Within DFT-PBEsol, trigonal RbPbTlBr6(11-20) surface (P312, trigonal) (3.8 Å thick film) is found to have a surface energy per unit area of 0.11 J/m2.
Within DFT-HSE06, hexagonal MgLaPd(10-10) surface (P-62m, hexagonal) (13.2 Å thick film) (remark: doubtful: it includes the strain energy of another functional's geometry) is found to have a surface energy per unit area of 1.01 J/m2.
monoclinic InGeTe3(010) surface (P2_1/m, monoclinic) (6.4 Å thick film) was studied in DFT-PBEsol, where its surface energy per unit area equals 0.36 J/m2.
Within DFT-r2SCAN, tetragonal barium yttrium tantalate(100) surface (11.8 Å thick film) is found to have a surface energy per unit area of 1.24 J/m2.
Within DFT-HSE06, orthorhombic InMnF3(100) surface (Ama2, orthorhombic) (8.1 Å thick film) (remark: not the ground state) is found to have a surface energy per unit area of 0.18 J/m2.
Within DFT-r2SCAN, the (110) surface of chalcopyrite ZnSnN2 (I-42d) (8.4 Å film) is found to have a surface energy per unit area of 1.70 J/m2.
Within SevenNet-l3i5 (machine-learned potential), tetragonal W4Rh5Zn(101) surface (P4/mmm, tetragonal) (5.4 Å thick film) is found to have a surface energy per unit area of 2.35 J/m2.
tetragonal ordered Ta0.5Nb2.5W(100) surface (I4/mmm, tetragonal) (6.9 Å thick film) was studied in HISS (remark: doubtful: it includes the strain energy of another functional's geometry), where its surface energy per unit area equals 2.86 J/m2.